DFT results

r2SCAN+U predicts that rhombohedral LiMoO₂ (R3̄m) has a density of 5.51 g/cc and a formation energy with respect to competing phases of -32 meV per atom.
r2SCAN predicts that hexagonal Hf₃Ti (P6₃/mmc) has a density of 11.47 g/cc, a formation energy with respect to competing phases of 32 meV per atom, an energy of cohesion of 5.92 eV atom⁻¹ and a density of states at the Fermi level of 0.71 per eV per atom.
r2SCAN predicts that ZnIn3AsSe4 (R3m) has a density of 4.94 g/cc, a formation energy with respect to competing phases of 6 meV per atom and an energy of cohesion of 3.08 eV atom⁻¹.
r2SCAN gives monoclinic SiB₄O₈ (C2) a density of 2.81 g/cc, a formation energy with respect to competing phases of 54 meV per atom and an energy of cohesion of 6.61 eV atom⁻¹.
r2SCAN+rVV10 gives tetragonal La₅AsS₄ (I4/mmm) a density of 5.71 g/cc, a formation energy with respect to competing phases of 7 meV per atom, an energy of cohesion of 5.98 eV atom⁻¹ and a density of states at the Fermi level of 0.46 per eV per atom.
r2SCAN predicts that tetragonal SrLa₂O₄ (I4̄2d) has a density of 6.64 g/cc, a formation energy with respect to competing phases of 66 meV per atom and an energy of cohesion of 6.42 eV atom⁻¹.
r2SCAN predicts that tetragonal Al₂WN₃ (I4/mmm) has a density of 8.42 g/cc, a formation energy with respect to competing phases of 536 meV per atom, an energy of cohesion of 5.63 eV atom⁻¹ and a density of states at the Fermi level of 0.17 per eV per atom.
r2SCAN predicts that tetragonal K₂Ag (I4/mcm) has a density of 2.54 g/cc, a formation energy with respect to competing phases of 112 meV per atom, an energy of cohesion of 1.41 eV atom⁻¹ and a density of states at the Fermi level of 0.42 per eV per atom.
r2SCAN+rVV10 gives orthorhombic LiGaSb₄ (F222) a density of 5.45 g/cc, a formation energy with respect to competing phases of 72 meV per atom and an energy of cohesion of 2.80 eV atom⁻¹.
r2SCAN gives tetragonal KGaTe₂ (I4/mcm) a density of 4.63 g/cc, a formation energy with respect to competing phases of -38 meV per atom and an energy of cohesion of 2.90 eV atom⁻¹.
r2SCAN gives Ti3W4Si4N13 (P-3m1) a density of 7.90 g/cc, an energy of cohesion of 6.46 eV atom⁻¹ and a density of states at the Fermi level of 0.158 per eV per atom.
r2SCAN gives trigonal TiTaRe₂ (P3m1) a density of 15.28 g/cc, a formation energy with respect to competing phases of 287 meV per atom, an energy of cohesion of 7.16 eV atom⁻¹ and a density of states at the Fermi level of 1.07 per eV per atom.
r2SCAN predicts that monoclinic AcTaO₄ (P2₁/c) has a density of 8.39 g/cc and an energy of cohesion of 7.25 eV atom⁻¹.
r2SCANh gives ScAl7P8 (P-4m2) a density of 2.37 g/cc and a formation energy with respect to competing phases of 90 meV per atom.
r2SCAN predicts that cubic nickel monosulfide (F4̄3m) has a density of 4.82 g/cc, a formation energy with respect to competing phases of 78 meV per atom, an energy of cohesion of 4.19 eV atom⁻¹ and a density of states at the Fermi level of 0.96 per eV per atom. Experiment gives NiS (millerite, R3m) a density of 5.25 g/cm³. Experiment gives NiS (phase not stated) a cohesive energy of 797 kJ/mol (heats of formation).
r2SCAN predicts that hexagonal Mg₄Ni₉Ge₆ (P6/mmm) has a density of 6.85 g/cc, a formation energy with respect to competing phases of 69 meV per atom, an energy of cohesion of 4.06 eV atom⁻¹ and a density of states at the Fermi level of 0.36 per eV per atom.
r2SCAN+rVV10 gives tetragonal BaSr₃Ti₂Ge₂O₁₂ (P4/mmm) a density of 5.95 g/cc, a formation energy with respect to competing phases of 34 meV per atom and an energy of cohesion of 6.00 eV atom⁻¹.
r2SCAN gives cubic LuRh₂In (Fm3̄m) a density of 11.89 g/cc, a formation energy with respect to competing phases of 8 meV per atom, an energy of cohesion of 5.28 eV atom⁻¹ and a density of states at the Fermi level of 0.22 per eV per atom.
r2SCAN gives orthorhombic TcRh (Pmma) a density of 12.07 g/cc, a formation energy with respect to competing phases of -27 meV per atom, an energy of cohesion of 6.05 eV atom⁻¹ and a density of states at the Fermi level of 0.62 per eV per atom.
r2SCAN gives CsLaSiO4 (P21/c) a density of 5.39 g/cc and an energy of cohesion of 6.02 eV atom⁻¹.
r2SCAN+U predicts that orthorhombic Hf₂V₂O₉ (Cmce) has a density of 5.35 g/cc and a formation energy with respect to competing phases of 18 meV per atom.
r2SCAN gives hexagonal LiVMo₂Se₆ (P6₃/mcm) a density of 5.89 g/cc, a formation energy with respect to competing phases of 46 meV per atom and an energy of cohesion of 4.14 eV atom⁻¹.
r2SCAN gives LaGaN2 (P212121) a density of 6.83 g/cc, a formation energy with respect to competing phases of 128 meV per atom and an energy of cohesion of 5.07 eV atom⁻¹.
r2SCAN predicts that rhombohedral Ag₃GaAl₄ (R3̄m) has a density of 6.29 g/cc, a formation energy with respect to competing phases of 51 meV per atom, an energy of cohesion of 3.21 eV atom⁻¹ and a density of states at the Fermi level of 0.31 per eV per atom.
r2SCAN gives YRh(BO3)2 (R32) a density of 4.94 g/cc, a formation energy with respect to competing phases of 33 meV per atom and an energy of cohesion of 6.43 eV atom⁻¹.
r2SCAN predicts that orthorhombic LaOs₂B₂ (Fddd) has a density of 11.68 g/cc, a formation energy with respect to competing phases of -68 meV per atom, an energy of cohesion of 7.03 eV atom⁻¹ and a density of states at the Fermi level of 0.31 per eV per atom.
r2SCAN+rVV10 gives cubic NaCaHgBi (F4̄3m) a density of 7.15 g/cc, a formation energy with respect to competing phases of -23 meV per atom and an energy of cohesion of 2.33 eV atom⁻¹.
r2SCAN+rVV10 predicts that tetragonal Ba₄Bi₂N (I4/mmm) has a density of 6.24 g/cc, a formation energy with respect to competing phases of 86 meV per atom, an energy of cohesion of 3.71 eV atom⁻¹ and a density of states at the Fermi level of 0.45 per eV per atom.
r2SCAN gives monoclinic Li₄Si₂H (C2/m) a density of 1.54 g/cc, a formation energy with respect to competing phases of -3 meV per atom, an energy of cohesion of 2.88 eV atom⁻¹ and a density of states at the Fermi level of 0.07 per eV per atom.
r2SCAN gives tetragonal NiZnSi (P4/nmm) a density of 6.13 g/cc, a formation energy with respect to competing phases of 106 meV per atom, an energy of cohesion of 3.84 eV atom⁻¹ and a density of states at the Fermi level of 0.38 per eV per atom.
r2SCAN gives Ag2InBO4 (I-4) a density of 6.77 g/cc, a formation energy with respect to competing phases of 165 meV per atom and an energy of cohesion of 4.53 eV atom⁻¹.
r2SCAN predicts that Ti₂ZnN MAX phase has a density of 5.59 g/cc, a formation energy with respect to competing phases of 39 meV per atom, an energy of cohesion of 5.05 eV atom⁻¹ and a density of states at the Fermi level of 0.47 per eV per atom.